{"compound": "Sr₄Sn₂Si₃Ge", "space_group": "#8", "method": "r2SCAN meta-GGA", "ΔEf [eV/atom]": -0.55}
{"compound": "CaSn₄", "space_group": "#139", "method": "WC", "calculated bandgap energy [eV]": 0.00}
{"compound": "FePdP", "space_group": "#129", "method": "HSE06 hybrid DFT", "density of states within about 0.2 eV of the Fermi energy [states/eV per atom]": 0.358, "degree of spin polarisation around EF [%]": -19.82, "maximum local spin moment [Bohr magnetons]": 2.469}
{"compound": "Ti₂RuNiAl₂", "space_group": "#187", "method": "LAK", "calculated bandgap energy [eV]": 0.00}
{"compound": "ZrSnS₃Te", "space_group": "#156", "method": "r2SCAN+rVV10", "ΔEf [eV/atom]": -1.06}
{"compound": "BiHBr₂", "space_group": "#194", "method": "HSE06+D3", "remark": "without LO-TO splitting", "top zone-centre optical mode [cm-1]": 776}
{"compound": "Na₂ThBr₅Cl", "space_group": "#8", "method": "r2SCAN+D3(BJ)-ATM", "static k value": 5.0}
{"compound": "Ni₂Ag₃", "space_group": "#166", "method": "HISS", "remark": "doubtful", "net magnetic moment μ [μB per atom]": 0.43}
{"compound": "FrCs₄HBr₄", "space_group": "#87", "system": "+3% strain along the [100] axis, no transverse cell relaxation", "method": "r2SCAN+rVV10", "total energy per atom referenced to zero strain [meV per atom]": 3.005, "axial stress under uniaxial loading (tensile positive) [GPa]": 0.677}
{"compound": "Ga₂GeSe", "space_group": "#122", "system": "at 4 GPa", "method": "PET-OMat-S (machine-learned potential)", "volume per atom [Å³ per atom]": 23.2}
{"compound": "CdPt5As", "space_group": "P4/mmm", "system": "on the lattice of CdPt5P", "method": "HSE12", "density of states within about 0.2 eV of the Fermi energy [states/eV per atom]": 0.300}
{"compound": "D022 VPd₃", "system": "-1% (001) biaxial strain", "method": "MEAM (force field)", "min. optical phonon freq. at Γ (imag. as negative) [cm-1]": 158.9}
{"compound": "Ba₄Tl₃InAs₄", "space_group": "#8", "method": "DFT (PBEsol)", "remark": "without LO-TO splitting", "top zone-centre optical mode [cm-1]": 154}
{"compound": "lutetium stannate", "space_group": "#12", "method": "r2SCAN+D3(BJ)-ATM", "electron band mass [m_e]": 0.40}
{"compound": "CoNiGaHg", "space_group": "Pmmm", "method": "PBEsol+DMFT", "largest local d moment surviving at long times in the paramagnet [Bohr magnetons]": 0.354, "max. d-shell μ_inst [Bohr magnetons]": 1.435, "effective mass enhancement": 1.615}
{"compound": "Cs₂LiYI₆", "space_group": "#225", "method": "DFT-LDA", "volume per atom [Å³ per atom]": 38.5}